{"compound": "a-InGaZnO4 (low density, 5.53 g/cc)", "system": "O atom (bonded to 2 Ga and 1 Zn at 1.85 to 2.13 Å), defect-free, quenched sample 8", "method": "r²SCAN with semicore states", "remark": "such values missed their lab check; a learned potential made the glass", "quadrupole coupling C_Q of ¹⁷O [MHz]": 4.11}